Computed values

r²SCAN run on Cs2Zn3N2S [P-62m] finished: density ρ = 4.22 g/cm^3, decomposition energy ΔEd (compound minus competing phases) = 261 meV/atom, crystal binding energy relative to isolated atoms = 2.51 eV/atom